Simulation summary

* Ga3AlP4 (P-43m, no. 215), vanadium atom occupying an aluminum lattice site, alloy with ordered site occupancies: DD-RSH-CAM (remark: this method missed its lab check on levels) zero phonon line (hole capture at charge -1) 1.70 eV, relaxation energy (hole capture at charge -1) 0.22 eV, mean phonon energy (hole capture at charge -1) 33 meV, lower bound on the Huang Rhys factor (hole capture at charge -1) 6.8, classical barrier to nonradiative capture (hole capture at charge -1) 2.45 eV, emission peak if radiative (hole capture at charge -1) 1.48 eV
* GaAl3P4 (P-43m, no. 215), cadmium atom occupying an aluminum lattice site (Cd_Al), alloy with ordered site occupancies: HSE (remark: not converged with the cell's size; not checked against measurements) zero phonon line (electron capture at charge 0) 2.10 eV, relaxation energy (electron capture at charge 0) 0.23 eV, mean phonon energy (electron capture at charge 0) 35 meV, lower bound on the Huang Rhys factor (electron capture at charge 0) 6.5, classical barrier to nonradiative capture (electron capture at charge 0) 3.88 eV, emission peak if radiative (electron capture at charge 0) 1.87 eV
* alpha-CaF2, cobalt interstitial (Co_i): r²SCAN with HSE06 band edges (remark: a lower state may be missing; an unsure finite-size correction) zero phonon line (hole capture at charge +1) 4.98 eV, relaxation energy (hole capture at charge +1) 1.74 eV, mean phonon energy (hole capture at charge +1) 49 meV, lower bound on the Huang Rhys factor (hole capture at charge +1) 35.8, classical barrier to nonradiative capture (hole capture at charge +1) 1.50 eV, emission width at 300 K (hole capture at charge +1) 0.80 eV
* MgZn3Se4 (P-43m, no. 215), tungsten atom occupying a magnesium lattice site (W_Mg), alloy with ordered site occupancies: DD-RSH-CAM zero phonon line (electron capture at charge +2) 1.74 eV, relaxation energy (electron capture at charge +2) 0.42 eV, mean phonon energy (electron capture at charge +2) 22 meV, lower bound on the Huang Rhys factor (electron capture at charge +2) 19.2, classical barrier to nonradiative capture (electron capture at charge +2) 1.03 eV, emission peak if radiative (electron capture at charge +2) 1.32 eV
* InAl7N8 (Cm, no. 8), cerium atom occupying an aluminum lattice site (Ce_Al), ordered-alloy cell, site 2a, N coordination number 4, mean interatomic distance to these N atoms 1.91 Å: DD-RSH-CAM (remark: not checked against measurements) zero phonon line (hole capture at charge 0) 2.85 eV, relaxation energy (hole capture at charge 0) 0.88 eV, mean phonon energy (hole capture at charge 0) 79 meV, lower bound on the Huang Rhys factor (hole capture at charge 0) 11.2, classical barrier to nonradiative capture (hole capture at charge 0) 1.10 eV, emission peak if radiative (hole capture at charge 0) 1.97 eV
* ferroelectric LiTaO3 (R3c), Ag on Li's site: r²SCAN with HSE06 band edges (remark: a charge may not be stable) zero phonon line (electron capture at charge +1) 3.58 eV, relaxation energy (electron capture at charge +1) 1.28 eV, mean phonon energy (electron capture at charge +1) 53 meV, lower bound on the Huang Rhys factor (electron capture at charge +1) 24.2, classical barrier to nonradiative capture (electron capture at charge +1) 1.03 eV, emission width at 300 K (electron capture at charge +1) 0.70 eV
* Ga7AlAs8 (F-43m), Ru on Ga's site, an ordered alloy, on the 4a site with 4 As neighbours at a mean 2.46 Å: HSE zero phonon line (electron capture at charge +1) 0.80 eV
* GaAl7N8 (Cm, no. 8), scandium atom occupying an aluminum lattice site (Sc_Al), ordered-alloy cell, site 2a, N coordination number 4, mean interatomic distance to these N atoms 1.90 Å: DD-RSH-CAM zero phonon line (electron capture at charge +1) 5.76 eV, relaxation energy (electron capture at charge +1) 0.84 eV, mean phonon energy (electron capture at charge +1) 74 meV, lower bound on the Huang Rhys factor (electron capture at charge +1) 11.3, classical barrier to nonradiative capture (electron capture at charge +1) 7.22 eV, emission peak if radiative (electron capture at charge +1) 4.92 eV
* orthorhombic Sb2Se3 (Pnma), interstitial Al: r²SCAN+rVV10 with HSE06 band edges (remark: a lower state may be missing) zero phonon line (electron capture at charge +2) 0.88 eV, relaxation energy (electron capture at charge +2) 0.71 eV
* ordered AlSb₀.₅As₀.₅ (P4̄m2), substitutional Bi on the Al site, ordered phase of the alloy: DD-RSH-CAM zero phonon line (electron capture at charge +1) 0.79 eV, relaxation energy (electron capture at charge +1) 0.14 eV, mean phonon energy (electron capture at charge +1) 30 meV, lower bound on the Huang Rhys factor (electron capture at charge +1) 4.8, classical barrier to nonradiative capture (electron capture at charge +1) 0.74 eV, emission peak if radiative (electron capture at charge +1) 0.65 eV
* MgZnO2 (Pmc21, no. 26), iridium atom occupying a zinc lattice site (Ir_Zn), alloy with ordered site occupancies: HSE zero phonon line (electron capture at charge +2) 2.16 eV, relaxation energy (electron capture at charge +2) 1.13 eV, mean phonon energy (electron capture at charge +2) 77 meV, lower bound on the Huang Rhys factor (electron capture at charge +2) 14.7, classical barrier to nonradiative capture (electron capture at charge +2) 0.23 eV, emission peak if radiative (electron capture at charge +2) 1.03 eV
* wurtzite InN, strontium atom occupying an indium lattice site (Sr_In): HSE (remark: an unsure finite-size correction; this method missed its lab check on levels) zero phonon line (hole capture at charge -1) 0.35 eV
* Bi3SbTe6 (R-3m, no. 166), tungsten interstitial (W_i), alloy with ordered site occupancies: DD-RSH-CAM (remark: a lower state may be missing; a charge may not be stable; this method missed its lab check on levels) zero phonon line (hole capture at charge +2) 0.35 eV, relaxation energy (hole capture at charge +2) 0.49 eV, mean phonon energy (hole capture at charge +2) 10 meV, lower bound on the Huang Rhys factor (hole capture at charge +2) 47.9, classical barrier to nonradiative capture (hole capture at charge +2) 0.01 eV
* MgAl2O4 spinel, cerium atom occupying a magnesium lattice site (Ce_Mg): r²SCAN with HSE06 band edges (remark: not checked against measurements) zero phonon line (electron capture at charge +2) 4.23 eV, relaxation energy (electron capture at charge +2) 1.01 eV, mean phonon energy (electron capture at charge +2) 96 meV, lower bound on the Huang Rhys factor (electron capture at charge +2) 10.5, classical barrier to nonradiative capture (electron capture at charge +2) 2.59 eV, emission width at 300 K (electron capture at charge +2) 0.75 eV
* luzonite Ga3AlAs4 (P-43m), Pb on Ga's site, an ordered alloy: HSE (remark: this method missed its lab check on levels) zero phonon line (hole capture at charge 0) 1.35 eV, relaxation energy (hole capture at charge 0) 0.18 eV, mean phonon energy (hole capture at charge 0) 26 meV, lower bound on the Huang Rhys factor (hole capture at charge 0) 7.0, classical barrier to nonradiative capture (hole capture at charge 0) 1.90 eV, emission peak if radiative (hole capture at charge 0) 1.17 eV
* Al4Sb3As (P-43m), vanadium (V, which isn't a vacancy) on Al's site, an ordered alloy: DD-RSH-CAM (remark: this method missed its lab check on levels) zero phonon line (electron capture at charge 0) 0.82 eV, relaxation energy (electron capture at charge 0) 0.18 eV, mean phonon energy (electron capture at charge 0) 26 meV, lower bound on the Huang Rhys factor (electron capture at charge 0) 7.0, classical barrier to nonradiative capture (electron capture at charge 0) 0.57 eV, emission peak if radiative (electron capture at charge 0) 0.64 eV